First-principles data

HSE06+D3 predicts that SbSeO₄F₃ (space group P2₁2₁2₁, orthorhombic) has a calculated band gap of 4.64 eV.